crystal; case; functional; remark; thermochemical threshold energy at 0 K [eV]
gas-phase dissociative ionization e⁻ + TeH(NHMe) → Te(NHMe)⁺ + H + 2 e⁻; -; PBE0-D3(BJ)//ωB97X-D3(BJ); "not checked against measurements; a ground state's spin is unsure"; 10.23
the gas-phase dissociative ionization e⁻ + InCl3(PMe3) → InCl3⁺ + PMe3 + 2 e⁻; -; r²SCAN-D4//ωB97X-D3(BJ); not checked against measurements; 12.32
the gas-phase ion-pair formation e⁻ + TaF2 → TaF⁺ + F⁻ + e⁻; -; ωB97M-V//ωB97X-D3(BJ); "not checked against measurements; a ground state's spin is unsure"; 10.79
the gas-phase dissociative electron attachment e⁻ + Cu(CNMe) → Cu + CNMe⁻ (as loosely held pieces); CNMe: methyl isocyanide; PBE0-D3(BJ)//ωB97X-D3(BJ); not checked against measurements; 1.07
the gas-phase dissociative electron attachment e⁻ + PtH → Pt⁻ + H; -; ωB97M-V//ωB97X-D3(BJ); not checked against measurements; 1.69
reaction ZrCl3(NH2)(g) + e⁻ → ZrCl3(g) + NH2⁻(g); -; ωB97M-V//ωB97X-D3(BJ); not checked against measurements; 3.56
reaction P(NH2)2(g) + e⁻ → P(NH2)⁺(g) + NH2(g) + 2e⁻; -; ωB97M-V//ωB97X-D3(BJ); not checked against measurements; 10.75
gas-phase dissociative electron attachment e⁻ + SiF3(NHtBu) → SiF3 + NHtBu⁻; -; B2GP-PLYP-D3(BJ)//ωB97X-D3(BJ); not checked against measurements; 4.12